Simulation summary

Calculations on a Zn atom (bonded to 5 O; to 4 O without the defect; 2.91 Å from the defect) at interstitial H (charge +1; as a hydroxyl; nearest metals Ga at 2.3 Å, Zn at 2.6 Å, Zn at 2.9 Å, Zn at 3.6 Å and Zn at 3.6 Å) in amorphous InGaZnO4 of low density (5.53 g/cm³) with r2SCAN (remark: not checked against measurements; a learned potential made the glass; includes a lasting rearrangement of the glass; without the cell's charged background, about 0.2 eV higher per unit of positive charge; with the core hole its sign may differ) yield an initial-state Zn 1s binding-energy shift (relative to its element's mean in the defect-free film) of -0.08 eV and an initial-state Zn 1s binding-energy shift (relative to the same atom without the defect) of 0.30 eV.